1. NiAgZn4 in C2/m: r2SCAN meta-GGA NN Ni–Zn separation 2.46 angstrom, NN Ag–Zn separation 2.67 angstrom
2. KYP4O12 in P21: r2SCAN meta-GGA avg. Bader charge (K) 0.89 e, avg. Bader charge (Y) 2.42 e, avg. Bader charge (P) 3.88 e, avg. Bader charge (O) -1.57 e
3. GaCdTlF6 in Imma: r2SCAN meta-GGA NN Ga–F separation 1.87 angstrom, NN Cd–F separation 2.15 angstrom, NN Tl–F separation 2.93 angstrom
4. La2NiTiS5 in Cmc21: r2SCAN meta-GGA formation energy per atom -1.91 eV/atom